formula, space group, case, method, remark, result
monoclinic zirconium dioxide, -, "pair made of F at the O position and Sc at the Zr position (F_O–Sc_Zr), charge +1, spin 1/2, on the O site with 3 Zr at a mean 2.09 Å, about C1 symmetry, nucleus: Sc with 6 O at 2.08 to 2.22 Å and 1 F at 2.19 Å, part of the defect, 2.16 Å from the atom with the most spin", hybrid DFT (HSE06), -, atomic spin population (Voronoi partitioning) -0.006 electrons; s contribution to the site's PAW-sphere spin magnetisation -0.001 electrons; net p-electron spin within the atom's projector augmented-wave sphere -0.002 electrons; d-orbital spin population in the atom's PAW sphere -0.007 electrons
a-In-Zn-O (cation ratio In:Zn = 1:2), -, "O atom (neighbours Zn at 1.94 Å (which has 4 O), Zn at 1.97 Å (3 O), Zn at 2.07 Å (4 O), Zn at 2.17 Å (5 O); 2.73 Å from the defect) at an O vacancy (charge +2; the missing O was bonded to 1 In and 3 Zn; nearest metals Zn at 2.0 Å, Zn at 2.2 Å, In at 2.4 Å, Zn at 2.7 Å and Zn at 3.3 Å)", r²SCAN with half a core hole, such values missed their lab check; a learned potential made the glass; includes a lasting rearrangement of the glass, O K-edge absorption onset shift relative to the same atom without the defect -0.23 eV; shift in the center of gravity of the O K-edge absorption relative to the same atom without the defect 0.14 eV
BBr₃ + GeH₄ → BHBr₂ + GeH₃Br (gas-phase ligand exchange), -, -, PW6B95-D3(BJ)//ωB97X-D3(BJ), not checked against measurements, ΔH‡(298 K) relative to separated reactants on the singlet surface 79.2 kJ/mol
HfH(NH)Cl* dissociation into HfHCl* and NH* on the Hf/N-terminated HfN(100) surface, -, -, r²SCAN+rVV10//rev-vdW-DF2, the same calculation in rev-vdW-DF2 missed its lab check, "ETS − EIS, with the adsorbed reactant as initial state 2.44 eV"
bixbyite scandia, -, "pair made of F at the O position and a H interstitial defect (F_O–Hᵢ), charge state -1, C1 symmetry", RPBE at r²SCAN's lattice, -, "d_min(H–Sc) at the defect (80-atom host supercell, 1 k-point) 1.960 Å; d_min(F–Sc) at the defect (80-atom host supercell, 1 k-point) 2.181 Å"
the reaction Al(N(CH3)2)2(acac)* → Al(N(CH3)2)2* + acac* on Al-terminated Ni2Al3(10-11), -, acac: acetylacetonate, r²SCAN+rVV10//rev-vdW-DF2, this method puts whole depositions too far uphill, ΔE of reaction with adsorbates at infinite separation 0.10 eV
"zinc and zirconium co-doped AlN, hexagonal BN-like polymorph with planarity enforced, 8.33% and 8.33% of cation sites respectively", -, "epitaxially strained to the (0001) plane of the wurtzite phase at +1% biaxial strain, single Al₄₀Zn₄Zr₄N₄₈ SQS", r²SCAN+rVV10, -, effective number of nearest neighbors of N 3.6; mean interatomic distance from N to its bonded neighbors 1.873 Å
amorphous In2O3, -, "11 non-hydroxyl O atoms (those within 4 Å of the defect) at interstitial H (charge -1; as a hydroxyl; nearest metals In at 2.5 Å, In at 2.7 Å, In at 2.8 Å, In at 2.9 Å and In at 2.9 Å)", DFT (r2SCAN), "not checked against measurements; a learned potential made the glass; it may ionize in a larger cell; metals trap two of the electrons, and in HSE06 such forms are almost never as stable as charge +1; includes a lasting rearrangement of the glass; without the cell's charged background, about 0.2 eV higher per unit of positive charge", mean initial-state ΔEB(O 1s) relative to the same atoms with no defect -0.07 eV
H interstitial in 3:1:2 (In:Hf:Zn) amorphous In-Hf-Zn oxide, -, mean across sites, DFT (r2SCAN), "a learned potential made the glass; not checked against measurements; leaves out levels buried in the valence band, so may be too shallow; some of its traps are shallow in r2SCAN, and may ionise in a larger cell", "occupied KS defect state energy referenced to the conduction-band minimum in the -1 charge state, as OH beside two trapped electrons -0.55 eV"
"Si0.5Ge0.5(100)-(2×1), with one H on each dimer atom", -, "etch step H(g) → H (on the site's neighbour Si), with none of the surface's bonds parted (the first reaction of H• near the Ge-Si back bond of (*Ge)(*Si)GeH2; once the site has reacted with 1 H2), near the site: one Si that starts bonded to Si at 2.35, Si at 2.37, Si at 2.38 and Ge at 2.39 Å, 1.22 nm² cell", r²SCAN+rVV10, one random arrangement of the alloy, ZPE correction to the reaction energy (separated reactants → product) 0.14 eV
Al(N(CH3)2)(iPr-amd) adsorbed on Al/Cu-terminated θ-CuAl2(101), -, "iPr-amd: N,N'-diisopropylacetamidinate", rev-vdW-DF2, -, shortest Al–Cu bond length between adsorbate and surface 2.34 Å; shortest bond from adsorbate Al to surface Al 2.86 Å; shortest N–Al bond length between adsorbate and surface 1.99 Å; d_Al–C of the adsorbed species 2.34 Å; longest C–C bond in the adsorbed species 1.53 Å; longest aluminum-nitrogen bond length in the adsorbate 1.98 Å
3C-silicon carbide, F4̄3m, "migration of the Pt interstitial, path: the lowest for long-range travel, charge +2", DFT (PBEsol), a rival form or path lies close; not checked against measurements, "lowest eigenvalue of the saddle-point elastic dipole tensor relative to the orientation-averaged ground state (positive for lattice expansion) -31.0 eV; second-largest eigenvalue of the migration dipole tensor P_sad − ⟨Pgs⟩, ground state averaged over its orientations, positive sign for dilation 0.8 eV; ΔP_max, largest principal elastic dipole of the transition state after subtracting the orientation-averaged ground-state dipole (positive for dilatation of the crystal) 11.5 eV"
rutile germania, -, Au interstitial defect (Auᵢ), DD-RSH-CAM, a lower state may be missing; a further charge may be stable; this method missed its lab check, q_max (stable charge states) 5 e; minimum stable charge q_min 0.00 e
clean C54-TiSi₂(001) slab, -, "O atom (bonded to C and Ti, and to Ti of the surface; one of 2 alike) of intact adsorbed Ti(OiPr)4, surface concentration Γ = 0.64 nm⁻²", RPBE ΔSCF on r²SCAN+rVV10 geometries, "not checked against measurements; the thin slab distorts; the surface is metastable, as it has a lower form", "core-level O 1s binding-energy shift (relative to O bonded to C and Ti in gaseous Ti(OiPr)4, after adding the adsorbate-free surface's work function) -1.26 eV"
a-In-Ga-O (cation ratio In:Ga = 1:2), -, "Ga atom (bonded to 4 O; 3.10 Å from the defect) at interstitial H (charge -1; as a hydroxyl; nearest metals Ga at 2.4 Å, Ga at 2.6 Å, In at 2.6 Å, Ga at 2.7 Å and In at 3.0 Å)", DFT (r2SCAN), "such values missed their lab check; a learned potential made the glass; metals trap two of the electrons, and in HSE06 such forms are almost never as stable as charge +1", quadrupole interaction constant C_Q of the ⁷¹Ga nucleus 15.5 MHz; η (EFG) 0.55
N dangling bond (backed by two Ga and one Al) with Se in place of the N near the interface of Al2O3 on Al0.25Ga0.75N(0001), -, "Al₂O₃/Al₀.₂₅Ga₀.₇₅N interface 2, nitrogen-polar (0001̄) orientation of the Al₀.₂₅Ga₀.₇₅N, 1.3 Å into the Al₀.₂₅Ga₀.₇₅N", TASK, one site in one model; shallow levels aren't counted, defect charge q stable over the whole Al₀.₂₅Ga₀.₇₅N bandgap 0.00 e